Computed values

| Crystal | Space group | Theory | Result |
|---|---|---|---|
| Li6YN3 | C2/m | hybrid DFT (HSE06) | magnetic moment 0.00 μB/atom |
| orthorhombic MnAlB | Cmcm | DFT (r2SCAN) | largest atomic magnetic moment 2.37 μ_B; magnetisation μ$_{0M}$ 0.00 T; abs(P(E$_{F}$)) 0.00 %; energetic preference for ferromagnetism over the lowest-lying alternative ordering -97 meV per magnetic atom |